DFT results

Calculations on Zr2As [#139] (at 16 GPa) with r²SCAN yield an a-axis lattice constant of 3.809 Å, a cell length c of 14.75 Å, a mass density of 7.990 g/cc, a mean nearest-neighbour (NN) spacing of 2.687 Å, a shortest bond length from As to its first coordination sphere of 2.684 Å and a longest As bond length in the first coordination shell of 2.796 Å.